Calculated properties

- the aqueous cleavage of the Ge-Si bond of GeH(OH)2-SiH3 (a cluster model of SiGe) by water (helped by NH3), 3 further explicit waters, etchant at 1 mol/L, associative path: LC-ωPBE-D3(BJ)/SMD//B3LYP-D4 (remark: this method missed its lab check; the change with temperature is unreliable; ωB97M-V's barriers for Ge and SiGe are far above those from measured etch rates) base-10 logarithm of the per-bond Eyring rate in s⁻¹ at 80 °C and an etchant concentration of 1 mol L⁻¹ -8.3
- Si–Si bond scission by OH⁻ in water for the silicon model cluster Si(SiH3)(OH)2–SiH3, 2 extra explicit H2O, [etchant] = 1 M, associative pathway: ωB97M-V/C-PCM//B3LYP-D4 (remark: this method missed its lab check; the change with temperature is unreliable) base-10 logarithm of the per-bond Eyring rate in s⁻¹ at 80 °C and an etchant concentration of 1 mol L⁻¹ 6.2
- the aqueous oxidation of the Si-Si bond of Si(NH2)3-SiH3 (a cluster model of silicon-rich nitride) by HO2⁻, 3 further explicit waters, etchant at 1 mol/L, multistep oxidation: ωB97M-V/C-PCM//B3LYP-D4 (remark: this method missed its lab check; the change with temperature is unreliable) base-10 logarithm of the per-bond Eyring rate in s⁻¹ at 80 °C and an etchant concentration of 1 mol L⁻¹ 5.6
- aqueous oxidation of the Si-B bond of SiF3-BH3⁻ (a cluster model of boron-doped silicon) by peracetic acid, extra explicit H2O: 3, etchant: 1 mol/L, reaction type: multistep oxidation: r2SCAN-D4/SMD//B3LYP-D4 (remark: this method missed its lab check; the change with temperature is unreliable) base-10 logarithm of the per-bond Eyring rate in s⁻¹ at 80 °C and an etchant concentration of 1 mol L⁻¹ -0.5
- Si–Si bond scission by HF2⁻ in water for the silicon model cluster Si(OH)3–SiH2SiH3, 3 extra explicit H2O, [etchant] = 1 M, associative pathway: PBE0-D3(BJ)/SMD//B3LYP-D4 (remark: this method missed its lab check; the change with temperature is unreliable) base-10 logarithm of the per-bond Eyring rate in s⁻¹ at 80 °C and an etchant concentration of 1 mol L⁻¹ 3.1
- Si–N bond cleavage in the silicon nitride cluster model Si(NH2)F2-NHSiH3 by F⁻ with NH4⁺ in aqueous solution, associative route in 1 M pre-associated etchant with 3 extra explicit solvent waters: PBE0-D3(BJ)/SMD//B3LYP-D4 (remark: this method missed its lab check; the change with temperature is unreliable; probably overstates the barrier, as another protonated group would leave first; ωB97M-V's Si-N barriers are far below those from measured etch rates) log10 of the reaction rate per bond in 1/s from the Eyring equation at 80 °C with the preassociated etchant complex at 1 M 7.0
- Si–O bond cleavage in Si(OH)3-OGa(OH)2(H2O) (gallium silicate cluster model) by HF in aqueous solution, 3 extra explicit H2O, [etchant] = 1 M, associative pathway: ωB97M-V/C-PCM//B3LYP-D4 (remark: this method missed its lab check; the change with temperature is unreliable; the metal has fewer neighbors than in many solids, so may react far more easily than its film; the metal may hold too few waters; forms with a further bridge, which can be much lower, were left out) base-10 logarithm of the per-bond Eyring rate in s⁻¹ at 80 °C and an etchant concentration of 1 mol L⁻¹ 3.8
- the aqueous cleavage of the Si-Si bond of SiH2(OH)-SiH3 (a cluster model of silicon) by HF2⁻ with NH4⁺, 3 further explicit waters, etchant at 1 mol/L, its parts already together, associative path: PBE0-D3(BJ)/SMD//B3LYP-D4 (remark: this method missed its lab check; the change with temperature is unreliable; rough, as its top isn't a saddle) log10 of the reaction rate per bond in 1/s from the Eyring equation at 80 °C with the preassociated etchant complex at 1 M -0.1
- Si-N bond scission by aqueous HF in Si(NHSiH3)2(NH2)-NHSiH3 (a model cluster for Si3N4), 3 extra explicit H2O, [etchant] = 1 M, associative pathway: PBE0-D3(BJ)/SMD//B3LYP-D4 (remark: this method missed its lab check; probably overstates the barrier, as another protonated group would leave first; ωB97M-V's Si-N barriers are far below those from measured etch rates) base-10 logarithm of the per-bond Eyring rate in s⁻¹ at 25 °C and an etchant concentration of 1 mol L⁻¹ 1.2
- aqueous F⁻/NH4⁺ cleavage of the Ge–Ge bond in GeH(GeH3)2–GeH3, a cluster model for germanium, 3 additional explicit water molecules, 1 M preassociated etchant, direct pathway without adduct formation: ωB97M-V/C-PCM//B3LYP-D4 (remark: this method missed its lab check; the change with temperature is unreliable; ωB97M-V's barriers for Ge and SiGe are far above those from measured etch rates) log10 of the reaction rate per bond in 1/s from the Eyring equation at 80 °C with the preassociated etchant complex at 1 M -11.4
- aqueous cleavage of the Si-Sb bond of SiF3-SbH2 (a cluster model of antimony-doped silicon) by HF, 3 extra explicit H2O, [etchant] = 1 M, associative pathway: ωB97M-V/C-PCM//B3LYP-D4 (remark: this method missed its lab check; the change with temperature is unreliable) base-10 logarithm of the per-bond Eyring rate in s⁻¹ at 80 °C and an etchant concentration of 1 mol L⁻¹ 1.3
- water attack on Si(OH)3-OH with Si–O bond rupture under aqueous conditions, no further explicit waters, etchant at 1 mol/L, associative path: PBE0-D3(BJ)/SMD//B3LYP-D4 (remark: this method missed its lab check; the change with temperature is unreliable) log10 of the Eyring rate constant per bond (s⁻¹) in pure water at 80 °C -8.1, log10 of the Eyring rate constant per bond (s⁻¹) in pure water at 160 °C -5.2
- aqueous Ge–H oxidation of germanium, modeled as a GeH(GeH3)2-H cluster, with Cl2 as the oxidant, single-step oxidation in 1 M etchant, 3 extra water molecules treated explicitly: PBE0-D3(BJ)/SMD//B3LYP-D4 (remark: this method missed its lab check; the change with temperature is unreliable; rough, as its top isn't a saddle; ωB97M-V's barriers for Ge and SiGe are far above those from measured etch rates) base-10 logarithm of the per-bond Eyring rate in s⁻¹ at 80 °C and an etchant concentration of 1 mol L⁻¹ 8.0
- aqueous-phase scission of the silicon–nitrogen bond in SiF3-NHCH3 (a molecular model for SiCN) by HF, 3 extra explicit H2O, [etchant] = 1 M, associative pathway: DLPNO-CCSD(T)/CBS//B3LYP-D4 plus ωB97M-V/SMD solvation (remark: this method missed its lab check; the change with temperature is unreliable; ωB97M-V's Si-N barriers are far below those from measured etch rates) base-10 logarithm of the per-bond Eyring rate in s⁻¹ at 80 °C and an etchant concentration of 1 mol L⁻¹ 0.4
- the aqueous cleavage of the Ge-Si bond of GeH3-SiH3 (a cluster model of SiGe) by F⁻ with NH4⁺, 3 further explicit waters, etchant at 1 mol/L, its parts already together, direct path with no adduct: DLPNO-CCSD(T)/CBS//B3LYP-D4 plus ωB97M-V/SMD solvation (remark: this method missed its lab check; the change with temperature is unreliable; rough, as its top isn't a saddle; ωB97M-V's barriers for Ge and SiGe are far above those from measured etch rates) log10 of the reaction rate per bond in 1/s from the Eyring equation at 80 °C with the preassociated etchant complex at 1 M -14.6
- the aqueous cleavage of the Si-O bond of Si(OH)3-OB(OH)3⁻ (a cluster model of borosilicate glass) by two HF, 3 further explicit waters, etchant at 1 mol/L, its parts already together, associative path: LC-ωPBE-D3(BJ)/SMD//B3LYP-D4 (remark: this method missed its lab check; the change with temperature is unreliable) log10 of the reaction rate per bond in 1/s from the Eyring equation at 80 °C with the preassociated etchant complex at 1 M 3.6
- the aqueous cleavage of the Si-N bond of Si(NH2)2(OH)-N(SiH3)2 (a cluster model of silicon nitride) by H2PO4⁻, 3 further explicit waters, etchant at 1 mol/L, associative path: r2SCAN-D4/SMD//B3LYP-D4 (remark: this method missed its lab check; the change with temperature is unreliable; ωB97M-V's Si-N barriers are far below those from measured etch rates) base-10 logarithm of the per-bond Eyring rate in s⁻¹ at 80 °C and an etchant concentration of 1 mol L⁻¹ 7.2, base-10 logarithm of the per-bond Eyring rate in s⁻¹ at 160 °C and an etchant concentration of 1 mol L⁻¹ 6.4
- silicon–oxygen bond rupture by F⁻ in water for the SiF3–OAl(OH)2(H2O) cluster representing aluminum silicate, 3 extra explicit H2O, [etchant] = 1 M, associative pathway: r2SCAN-D4/SMD//B3LYP-D4 (remark: this method missed its lab check; the change with temperature is unreliable; the metal has fewer neighbors than in many solids, so may react far more easily than its film; the metal may hold too few waters; forms with a further bridge, which can be much lower, were left out) base-10 logarithm of the per-bond Eyring rate in s⁻¹ at 80 °C and an etchant concentration of 1 mol L⁻¹ 8.3
- the aqueous cleavage of the Al-O bond of Al(OH)2(H2O)-OAl(OH)2(H2O) (a cluster model of Al2O3) by HBr, 3 further explicit waters, etchant at 1 mol/L, its parts already together, direct path with no adduct: ωB97M-V/C-PCM//B3LYP-D4 (remark: this method missed its lab check; the change with temperature is unreliable; the metal has fewer neighbors than in many solids, so may react far more easily than its film; the metal may hold too few waters; ωB97M-V's barriers on metals are below measured ones; forms with a further bridge, which can be much lower, were left out) log10 of the reaction rate per bond in 1/s from the Eyring equation at 80 °C with the preassociated etchant complex at 1 M 1.6
- the aqueous cleavage of the V-O bond of VO(OH)2-OVO(OH)2 (a cluster model of V2O5) by F⁻, 3 further explicit waters, etchant at 1 mol/L, a path on which the metal first binds the new group: r2SCAN-D4/SMD//B3LYP-D4 (remark: this method missed its lab check; the change with temperature is unreliable; the vibrations don't confirm a saddle; the metal has fewer neighbors than in many solids, so may react far more easily than its film; the metal may hold too few waters; ωB97M-V's barriers on metals are below measured ones; forms with a further bridge, which can be much lower, were left out) base-10 logarithm of the per-bond Eyring rate in s⁻¹ at 80 °C and an etchant concentration of 1 mol L⁻¹ 4.6
- cleavage of the Si-N bond in SiF3-NHSiH3 (a Si3N4 model cluster) by aqueous F⁻, 6 extra explicit H2O, [etchant] = 1 M, associative pathway: ωB97M-V/C-PCM//B3LYP-D4 (remark: this method missed its lab check; the change with temperature is unreliable; another path, with a much lower barrier, may be taken instead; ωB97M-V's Si-N barriers are far below those from measured etch rates) base-10 logarithm of the per-bond Eyring rate in s⁻¹ at 80 °C and an etchant concentration of 1 mol L⁻¹ 7.3
- the aqueous cleavage of the Si-O bond of Si(CH=CH2)(CH3)2-OSiH3 (a cluster model of a silylated oxide or low-k film) by HF with H3O⁺, 3 further explicit waters, etchant at 1 mol/L, its parts already together, direct path with no adduct: LC-ωPBE-D3(BJ)/SMD//B3LYP-D4 (remark: this method missed its lab check; the change with temperature is unreliable) log10 of the reaction rate per bond in 1/s from the Eyring equation at 80 °C with the preassociated etchant complex at 1 M -0.9
- aqueous-phase scission of the silicon–oxygen bond in SiF3-OSiH3 (a molecular model for SiO2) by HF, associative path, 1 extra explicit water, 1 M etchant: ωB97M-V/C-PCM//B3LYP-D4 (remark: this method missed its lab check; the change with temperature is unreliable) base-10 logarithm of the per-bond Eyring rate in s⁻¹ at 80 °C and an etchant concentration of 1 mol L⁻¹ -0.6
- Si–N bond-breaking reaction between HF2⁻ and SiF2-NH in the Si3N4 model ring SiF2NH(SiH2NH)3 under aqueous conditions, 3 extra explicit H2O, [etchant] = 1 M, associative pathway: PBE0-D3(BJ)/SMD//B3LYP-D4 (remark: this method missed its lab check; the change with temperature is unreliable; ωB97M-V's Si-N barriers are far below those from measured etch rates) base-10 logarithm of the per-bond Eyring rate in s⁻¹ at 80 °C and an etchant concentration of 1 mol L⁻¹ 5.7
- the aqueous cleavage of the Si-O bond of Si(CH3)(OH)2-OSiH3 (a cluster model of a low-k organosilicate) by acid hydrolysis with H3O⁺, no further explicit waters, etchant at 1 mol/L, associative path: DLPNO-CCSD(T)/CBS//B3LYP-D4 plus ωB97M-V/SMD solvation (remark: this method missed its lab check; the change with temperature is unreliable; with so few waters the barrier may be far off) base-10 logarithm of the per-bond Eyring rate in s⁻¹ at 80 °C and an etchant concentration of 1 mol L⁻¹ 2.1, base-10 logarithm of the per-bond Eyring rate in s⁻¹ at 160 °C and an etchant concentration of 1 mol L⁻¹ 3.1
- wet-etch cleavage of the Si-C bond of Si(OH)3-CF3 by HF in water (cluster stand-in for an as-deposited or plasma-exposed low-k film), 3 extra explicit H2O, [etchant] = 1 M, associative pathway: PBE0-D3(BJ)/SMD//B3LYP-D4 (remark: this method missed its lab check; the change with temperature is unreliable) base-10 logarithm of the per-bond Eyring rate in s⁻¹ at 80 °C and an etchant concentration of 1 mol L⁻¹ -1.3
- NH4⁺-assisted Ge–Si cleavage by aqueous HF2⁻ in the Ge(SiH3)2(OH)-SiH3 model of SiGe, 3 additional explicit water molecules, 1 M preassociated etchant, direct pathway without adduct formation: LC-ωPBE-D3(BJ)/SMD//B3LYP-D4 (remark: this method missed its lab check; the change with temperature is unreliable; ωB97M-V's barriers for Ge and SiGe are far above those from measured etch rates) log10 of the reaction rate per bond in 1/s from the Eyring equation at 80 °C with the preassociated etchant complex at 1 M -13.9
- GeH2F-SiH3 + HO2⁻ reaction in aqueous solution (Ge–Si bond oxidation, SiGe cluster model), extra explicit H2O: 3, etchant: 1 mol/L, reaction type: multistep oxidation: PBE0-D3(BJ)/SMD//B3LYP-D4 (remark: this method missed its lab check; the change with temperature is unreliable; counts from a minimum that may not be reached; ωB97M-V's barriers for Ge and SiGe are far above those from measured etch rates) base-10 logarithm of the per-bond Eyring rate in s⁻¹ at 80 °C and an etchant concentration of 1 mol L⁻¹ 6.1
- the aqueous cleavage of the Si-O bond of Si(OSiH3)(OH)2-OSiH3 (a cluster model of SiO2) by F⁻, 4 further explicit waters, etchant at 1 mol/L, associative path: r2SCAN-D4/SMD//B3LYP-D4 (remark: this method missed its lab check; the change with temperature is unreliable) base-10 logarithm of the per-bond Eyring rate in s⁻¹ at 80 °C and an etchant concentration of 1 mol L⁻¹ 3.7
- aqueous cleavage of the Si-O bond of SiF-O at a corner of the prism Si6O9, on the edge between its two triangles, whose other corners bear H (a cluster model of SiO2) by water (helped by H3PO4), 3 extra explicit H2O, [etchant] = 1 M, associative pathway: LC-ωPBE-D3(BJ)/SMD//B3LYP-D4 (remark: this method missed its lab check; the change with temperature is unreliable) base-10 logarithm of the per-bond Eyring rate in s⁻¹ at 80 °C and an etchant concentration of 1 mol L⁻¹ 1.9, base-10 logarithm of the per-bond Eyring rate in s⁻¹ at 160 °C and an etchant concentration of 1 mol L⁻¹ 1.9
- attack of aqueous HF2⁻, accompanied by NH4⁺, that breaks the Ge–Ge bond of the Ge cluster model Ge(OH)3-GeH3, associative route in 1 M pre-associated etchant with 3 extra explicit solvent waters: r2SCAN-D4/SMD//B3LYP-D4 (remark: this method missed its lab check; the change with temperature is unreliable; ωB97M-V's barriers for Ge and SiGe are far above those from measured etch rates) log10 of the reaction rate per bond in 1/s from the Eyring equation at 80 °C with the preassociated etchant complex at 1 M -9.4
- cleavage of the Si-N bond in Si(OH)3-NH2 (a Si3N4 model cluster) by aqueous F⁻, 6 extra explicit H2O, [etchant] = 1 M, associative pathway: PBE0-D3(BJ)/SMD//B3LYP-D4 (remark: this method missed its lab check; the change with temperature is unreliable; ωB97M-V's Si-N barriers are far below those from measured etch rates) base-10 logarithm of the per-bond Eyring rate in s⁻¹ at 80 °C and an etchant concentration of 1 mol L⁻¹ 5.7